## orthorhombic Pb2SiS4 (Ama2)
DFT (LDA) results
remark: doubtful: it includes the strain energy of another functional's geometry
E_form: -0.67 eV atom⁻¹

## monoclinic Co2Ag2CuRh (C2/m)
DFT-HSE06 results
remark: doubtful: it includes the strain energy of another functional's geometry
E_form: 0.12 eV atom⁻¹